Simulation summary

r2SCAN meta-GGA gives K2CmF7 (#15) a Cm spin moment magnitude (with SOC) of 4.81 Bohr magnetons and a net spin magnetisation including spin-orbit coupling of 4.81 μB per formula unit.
r²SCAN+rVV10 gives K4AgPu3S8 (potassium silver plutonium sulfide) (#12) an abs(m_spin) on Pu (SOC) of 4.10 Bohr magnetons and a net spin magnetisation including spin-orbit coupling of 12.56 μB per formula unit.
r2SCAN meta-GGA predicts that Cr2IrB2 (chromium iridium boride) (#63) has an abs(m_spin) on Ir (SOC) of 0.15 Bohr magnetons.
r2SCAN meta-GGA predicts that Ni5Pt6In intermetallic (#10) has an abs(m_spin) on Ni (SOC) of 0.98 Bohr magnetons, an abs(m_spin) on Pt (SOC) of 0.28 Bohr magnetons and a net spin magnetisation including spin-orbit coupling of 6.16 μB per formula unit.
r²SCAN+U predicts that Fr2KMn2F7 (francium potassium manganese fluoride) (#139) has an abs(m_spin) on Mn (SOC) of 4.21 Bohr magnetons.
r²SCAN+rVV10 gives Tl2PaU2S6 (thallium protactinium uranium sulfide) (#12) an abs(m_spin) on Pa (SOC) of 0.89 Bohr magnetons and an abs(m_spin) on U (SOC) of 2.31 Bohr magnetons.
r2SCAN meta-GGA predicts that Sr2PtIrO6 (strontium platinum iridium oxide) (#12) has an abs(m_spin) on Ir (SOC) of 0.88 Bohr magnetons.
r2SCAN meta-GGA gives EuThF6 (europium thorium fluoride) (#67) an abs(m_spin) on Eu (SOC) of 6.74 Bohr magnetons and a net spin magnetisation including spin-orbit coupling of 6.98 μB per formula unit.